{"formula": "Pd4AuSn", "sg": "C2/m", "case": "(100) surface, 12.5 Å film", "xc": "HSE06 hybrid DFT", "electron work function [eV]": 4.4}